Calculated properties

crystal & symmetry & method & remark & E$_{hull}$ [meV atom⁻¹] & density [g/cm3] \\
\hline
rhombohedral RbTmSeS & R3m, #160 & r2SCAN+rVV10 & 4f levels left out & 5 & 5.50 \\